DFT results

- CrN [P63/mmc]: r²SCAN energy of formation -0.50 eV per atom [lab value: CrN (Fm-3m): formation enthalpy -117 kJ/mol (298 K)]
- Mg2BiSbN4 [Pmn21]: vdW-DF-cx (remark: doubtful: it includes the strain energy of another functional's geometry) energy of formation -0.24 eV per atom
- Hf2MnCdC [P4/mmm]: LDA (remark: doubtful: it includes the strain energy of another functional's geometry) energy of formation -0.33 eV per atom
- TiSi [Cmmm]: RPA@r2SCAN energy of formation -0.44 eV per atom [lab value: TiSi (Pnma): formation enthalpy -164.6 kJ/mol (298 K)]
- BaAgGa3 [I4mm]: PET-OMat-S (machine-learned potential) energy of formation -0.37 eV per atom
- fluorite-type SnO2: rSCAN (remark: doubtful: it includes the strain energy of another functional's geometry) energy of formation -1.62 eV per atom [lab value: SnO2 (tetragonal, P42/mnm): formation enthalpy -581 kJ/mol (293 K)]
- C5H3I2N [Fmm2]: HSE06+D3(BJ) energy of formation 0.05 eV per atom
- TaPtS2Se2 [Pm]: PET-OMat-S (machine-learned potential) (remark: doubtful: it includes the strain energy of another functional's geometry) energy of formation -0.56 eV per atom
- CdPb3S3Se [R3m]: LAK (remark: doubtful: it includes the strain energy of another functional's geometry) energy of formation -0.71 eV per atom
- Nb5Ir [C2/m]: HSE06 energy of formation -0.33 eV per atom
- PbTeS4 [P2/m]: r2SCAN+rVV10 (remark: doubtful: it includes the strain energy of another functional's geometry) energy of formation -0.05 eV per atom
- ordered ZrTe0.5Se0.5 [P-6m2]: SevenNet-l3i5 (machine-learned potential) energy of formation -1.05 eV per atom